{"compound": "TaCo6Cu", "space_group": "P4/mmm", "system": "+1% uniaxial strain along [001]", "method": "r²SCAN", "net magnetization [Bohr magnetons per atom]": 0.94}
{"compound": "L12 Fe₃Ga", "space_group": "Pm-3m", "system": "-0.75% uniaxial strain along [111]", "method": "MN15-L", "net magnetization [Bohr magnetons per atom]": 1.95}
{"compound": "cadmium vanadium fluoride CdVF₆", "space_group": "Fm-3m", "system": "spins ferromagnetic", "method": "r²SCAN", "net magnetization [Bohr magnetons per atom]": 0.12}
{"compound": "intermetallic CaCrRh₂", "space_group": "P4/mmm", "system": "at 3 GPa", "method": "HSE", "net magnetization [Bohr magnetons per atom]": 0.73}
{"compound": "intermetallic Nb₂FeIr", "space_group": "P4/mmm", "system": "on the lattice of Hf2FeIr", "method": "r²SCAN", "net magnetization [Bohr magnetons per atom]": 0.53}
{"compound": "FeCo2Al", "space_group": "P4/mmm", "method": "GGA-PBEsol", "net magnetization [Bohr magnetons per atom]": 1.20, "experiment": "FeCo2Al (L2_1, Fm-3m): saturation moment per atom 1.23 μB"}
{"compound": "FeO₂Cl", "space_group": "C2/m", "method": "GGA-PBEsol", "net magnetization [Bohr magnetons per atom]": 0.09}
{"compound": "Gd2Ni8AlGe", "space_group": "Immm", "method": "HSE", "net magnetization [Bohr magnetons per atom]": 1.09}
{"compound": "CuSO₄", "space_group": "C2/c", "method": "HSE", "net magnetization [Bohr magnetons per atom]": 0.17}
{"compound": "intermetallic Fe₆PtPd", "space_group": "C2/m", "system": "P4/mmm order", "method": "optPBE-vdW", "net magnetization [Bohr magnetons per atom]": 2.04}
{"compound": "intermetallic MnPtNiGa", "space_group": "F-43m", "system": "at 12 GPa", "method": "LDA", "net magnetization [Bohr magnetons per atom]": 0.96}
{"compound": "VPt2S2Se4", "space_group": "P-3m1", "system": "spins alternating (10-10) planes", "method": "LDA", "net magnetization [Bohr magnetons per atom]": 0.00}
{"compound": "MnIr2Sn", "space_group": "Fm-3m", "method": "HSE", "net magnetization [Bohr magnetons per atom]": 1.26}
{"compound": "intermetallic RhCo₄Ga₅", "space_group": "P4/mmm", "system": "+1% uniaxial strain along [001]", "method": "HSE", "net magnetization [Bohr magnetons per atom]": 0.36}
{"compound": "alpha-Sr₂VO₄", "method": "MGGAC", "net magnetization [Bohr magnetons per atom]": 0.14}
{"compound": "calcium vanadium oxide Ca₂V₃O₈", "space_group": "C2/m", "system": "-1.5% biaxial strain in the (001) plane", "method": "LDA", "net magnetization [Bohr magnetons per atom]": 0.23}
{"compound": "indium copper iron sulfide InCuFe₂S₄", "space_group": "I-42m", "system": "on the lattice of InCuFe2Se4", "method": "GGA-PBEsol", "net magnetization [Bohr magnetons per atom]": 0.00}
{"compound": "CmS₂", "space_group": "P2₁/m", "method": "r²SCAN", "net magnetization [Bohr magnetons per atom]": 0.00}
{"compound": "PbFeC₂O₆", "space_group": "R-3m", "method": "HSE", "net magnetization [Bohr magnetons per atom]": 0.40}
{"compound": "intermetallic MnFe₄Pt₁₅", "space_group": "P4/mmm", "method": "GGA-PBEsol", "net magnetization [Bohr magnetons per atom]": 1.06}
{"compound": "intermetallic VNi", "space_group": "Pm-3m", "method": "GGA-PBEsol", "net magnetization [Bohr magnetons per atom]": 0.57}
{"compound": "CuCoRhF6", "space_group": "P312", "system": "spins 120° spiral", "method": "HSE", "net magnetization [Bohr magnetons per atom]": 0.00}
{"compound": "ErPSe₄", "space_group": "I4₁/amd", "method": "HSE", "net magnetization [Bohr magnetons per atom]": 0.50}
{"compound": "intermetallic Ti₂WPt₃", "space_group": "P3m1", "system": "at 6 GPa", "method": "GGA-PBEsol", "net magnetization [Bohr magnetons per atom]": 0.08}
{"compound": "intermetallic Ti₄CoCu", "space_group": "P4/mmm", "system": "-0.5% biaxial strain in the (110) plane", "method": "SCAN+rVV10", "net magnetization [Bohr magnetons per atom]": 0.13}
{"compound": "RuCo7", "space_group": "P-6m2", "method": "r²SCAN", "net magnetization [Bohr magnetons per atom]": 1.67}
{"compound": "Co2PtNi", "space_group": "Pmmm", "method": "r²SCAN", "net magnetization [Bohr magnetons per atom]": 1.27}
{"compound": "intermetallic Ir₃Co₂", "space_group": "Cmmm", "method": "AM05", "net magnetization [Bohr magnetons per atom]": 0.70}
{"compound": "intermetallic Ni₂CoCuIn₂", "space_group": "P3m1", "system": "+1.5% biaxial strain in the (0001) plane", "method": "GGA-PBEsol", "net magnetization [Bohr magnetons per atom]": 0.14}
{"compound": "HfCr₃C₂N₂", "space_group": "R-3m", "method": "LDA", "remark": "not the ground state", "net magnetization [Bohr magnetons per atom]": 0.31}
{"compound": "intermetallic NiCo₆In", "space_group": "P4/mmm", "system": "on the lattice of NiCo6Al", "method": "GGA-PBEsol", "net magnetization [Bohr magnetons per atom]": 1.12}
{"compound": "intermetallic Y₃TiCo₈", "space_group": "R3m", "method": "OFR2", "remark": "doubtful", "net magnetization [Bohr magnetons per atom]": 0.57}